compound & system & method & remark & core-level Zr 3d5/2 binding-energy shift (relative to the substrate's own line) [eV] \\
\hline
OH-terminated m-ZrO$_{2}$($\bar{1}$11) (4.5 bridging OH nm⁻²) & surface Zr atom (bonded to 6 O, and to I of the adsorbate; 1.5 Å below the adsorbate-free surface's top heavy atom) beside intact adsorbed SiH2I2, surface concentration Γ = 0.75 nm⁻² & HSE06 ΔSCF on r2SCAN+rVV10 geometries & its lab check passed, but had no case like this; at best metastable, as a reacted form is lower; a bond of the surface opens; less sure for a transition metal in a compound & 0.06 \\